We ran GFN1-xTB (tight binding) on MoW₃S₃Se₅ (P3m1) (P = 1.5 GPa) and found that its minimum optical phonon frequency ω_min at the Γ point (imaginary modes negative) is 18.00 cm^-1. When Cd3PbS3Te (P3m1) is calculated with r²SCAN, the electron band mass is 0.26 m_0. When SnAg₅ (P6̄2m) ((0001)-plane biaxial strain: -2%) is calculated with PET-OMat-S (machine-learned potential) (remark: without LO-TO splitting), the highest phonon wavenumber at q = 0 (without LO–TO splitting) is 142 cm^-1. When InGa3Te2S2 (P3m1) is calculated with LDA, the E_form is -0.41 eV atom⁻¹. When MgZn3Se4 (P-43m) is calculated with PET-MAD-S 1.6 (machine-learned potential), the Hill-averaged shear modulus G_H is 26.20 GPa, the Young's modulus (Voigt–Reuss–Hill average) is 68.18 GPa, the elastic modulus C11 is 79.37 GPa, the elastic modulus C12 is 46.08 GPa, the elastic modulus C44 is 35.50 GPa and the Poisson's ratio (Voigt–Reuss–Hill average) is 0.301. We ran LDA on Ni₂RhTa (P4/mmm) and found that its calculated band-gap energy is 0.00 eV. When CoIrZrMg (F4̄3m) ((110)-plane biaxial strain: +3%) is calculated with MACE-MPA-0 (machine-learned potential), the minimum optical phonon frequency ω_min at the Γ point (imaginary modes negative) is 141.9 cm^-1. When Pd₂Ti₂GeSi (R3m) is calculated with GGA-PBEsol, the electron band mass is 1.12 m_0. We ran vdW-DF3-opt2 on TaZrSeTe₃ (P3m1) ((0001)-plane biaxial strain: -0.5%) and found that its volume is 26.8 Å³ per atom. We ran LDA on CaTlInBrCl3 (Cm) (remark: doubtful: it relaxed to a cell whose proportions differ from the given one's by over 8%) and found that its electron band mass is 0.60 m_0. We ran r²SCAN on CoNb₃ (Pm3̄n) and found that its λ_e-ph is 0.365 and its electronic mean free path ℓ at 300 K is 5.408 nm. We ran B3LYP on PbSnMg₆NF (F4̄3m) and found that its volume is 17.9 Å³ per atom. When MoLi₃O₃F₃ (R3) ((0001)-plane biaxial strain: -2%) is calculated with r²SCAN, the minimum optical phonon frequency ω_min at the Γ point (imaginary modes negative) is 168.8 cm^-1, the relative permittivity ε_r (electronic contribution, averaged over directions) is 2.892, the long-wavelength refractive index n_∞ averaged over polarisation directions is 1.701 and the birefringence (n_e − n_o) is -0.139. When ZnCuY₂P₂O₂ (P4̄m2) is calculated with MACE-MPA-0 (machine-learned potential), the volume is 15.7 Å³ per atom. When AgGaTe2 (I-42d) (+2.4% shear strain between [100] and [001]) is calculated with HSE, the calculated lowest direct band-gap energy E_dir is 1.169 eV, the E_strain is 1.382 meV atom⁻¹ and the τ is 0.597 GPa. Measurements on unstrained AgGaTe2 (chalcopyrite, I-42d) find a band gap of 1.32 eV (300 K). We ran r²SCAN-L on hcp elemental iron ((112̄0) in-plane biaxial strain of +1.5%, no out-of-plane cell relaxation) and found that its N(E) within ~0.2 eV of E_F is 1.325 states/eV per atom, its average band velocity magnitude at E_F is 3.455 10⁵ m/s, its E_strain is 8.714 meV atom⁻¹ and its half-trace of the in-plane stress tensor (compression negative) is 10.21 GPa. When GaZn₂BaGe (I4̄m2) is calculated with GGA-PBEsol, the minimum optical phonon frequency ω_min at the Γ point (imaginary modes negative) is 65.78 cm^-1, the phonon-limited basal-plane resistivity at 300 K is 22.80 uOhm cm, the phonon-induced electrical resistivity in the c direction at 300 K is 52.44 uOhm cm, the λ_e-ph is 0.666 and the electronic mean free path ℓ at 300 K is 5.116 nm. We ran r²SCAN on YLaRbKTe₄ (P2/m) ((001)-plane biaxial strain: +1.6%) and found that its volume is 39.4 Å³ per atom. We ran HSE on NiWTi₂ (P4/mmm) and found that its minimum optical phonon frequency ω_min at the Γ point (imaginary modes negative) is 147.4 cm^-1. We ran GFN1-xTB (tight binding) on AlRu₇ (Fmm2) and found that its volume is 13.5 Å³ per atom. We ran LDA on AlIn₃N₃P (P3m1) and found that its N(E) within ~0.2 eV of E_F is 0.108 states/eV per atom. We ran GGA-PBEsol on Al₃N₂P (P3m1) (shear strain of +1.5% between the [0001] and [112̄0] directions) (remark: without LO-TO splitting) and found that its highest phonon wavenumber at q = 0 (without LO–TO splitting) is 746 cm^-1. We ran GGA-PBEsol on NbZrAs (I4/mmm) (keeping the ZrNbSb lattice) and found that its minimum optical phonon frequency ω_min at the Γ point (imaginary modes negative) is 92.63 cm^-1. We ran r²SCAN on SrRbCO₃F (P6̄m2) (keeping the KSrCO₃F lattice) (remark: doubtful) and found that its directionally averaged hole effective mass (harmonic mean) is 1.933 m_0. We ran GGA-PBEsol on Al₂Co₂SiGe (Imma) and found that its mixing enthalpy with respect to P4/nmm CoAlGe and P4/nmm CoAlSi is 4.101 meV atom⁻¹, its Poisson's ratio (Voigt–Reuss–Hill average) is 0.263, its polycrystalline P-wave velocity is 6.433 km s⁻¹, its polycrystalline transverse sound velocity is 3.651 km s⁻¹ and its Debye temperature from elastic wave velocities is 508.1 K. We ran PET-OMAD-S (machine-learned potential) on Al₄Sr (I4/mmm) and found that its bulk modulus is 51 GPa. When Al₂CuPd (P4/mmm) is calculated with HSE, the minimum optical phonon frequency ω_min at the Γ point (imaginary modes negative) is 74.96 cm^-1. When HgCuAuSiS₄ (I4̄) is calculated with PET-MAD-S 1.6 (machine-learned potential), the minimum optical phonon frequency ω_min at the Γ point (imaginary modes negative) is -38.44 cm^-1. When CsHgInBr6 (P312) is calculated with PET-MAD-S 1.6 (machine-learned potential) (remark: without LO-TO splitting), the highest phonon wavenumber at q = 0 (without LO–TO splitting) is 180 cm^-1. We ran MS-B86bl on IrKS₂ (R3̄m) and found that its N(E) within ~0.2 eV of E_F is 0.184 states/eV per atom and its average band velocity magnitude at E_F is 2.124 10⁵ m/s. When Mg2Cd2STe3 (Cm) (at 0.5 GPa) is calculated with PET-OMAD-S (machine-learned potential), the volume is 30.5 Å³ per atom. When PtPdCd₂Ca (Cmcm) (keeping the CaMg₂PdPt lattice) is calculated with r²SCAN (remark: without LO-TO splitting), the highest phonon wavenumber at q = 0 (without LO–TO splitting) is 236 cm^-1.